First-principles data

BaLaCuO3 in Cmcm; DFT-r2SCAN; per-atom electron population of the occupied Ba(5p) states 5.8; occupied Ba 5p band center relative to the valence band maximum -11.61 eV; per-atom electron population of the occupied La(5d) states 1.3; occupied La 5d band center relative to the valence band maximum -2.62 eV; per-atom electron population of the occupied La(4f) states 0.2; occupied La 4f band center relative to the valence band maximum -1.60 eV
Mn3Gd2Sb4S12 in P-1; DFT-r2SCAN; absolute value of the spin moment μS at the Gd site (SOC included) 6.96 Bohr magnetons; absolute value of the spin moment μS at the Mn site (SOC included) 4.23 Bohr magnetons
U-Ni-Ga compound UNiGa5 in P4/mmm; DFT-r2SCAN; per-atom electron population of the occupied Ga(4s) states 1.0; occupied Ga 4s band center relative to the Fermi level -6.46 eV; per-atom electron population of the occupied Ga(4p) states 1.9; occupied Ga 4p band center relative to the Fermi level -3.55 eV
Sc-Hf-Zn compound ScHfZn4 in Pmmm; DFT-r2SCAN; reflectance at 450 nm 42 %; reflectance at 550 nm 47 %; reflectance at 633 nm 55 %; reflectance at 650 nm 55 %